DFT results

When Ti3Ir3Si2Ge (space group P-6) is calculated with MS-PBEl (remark: doubtful: it includes the strain energy of another functional's geometry), the mixing enthalpy with respect to P-62m TiIrGe and P-62m TiIrSi is -14.16 meV per atom.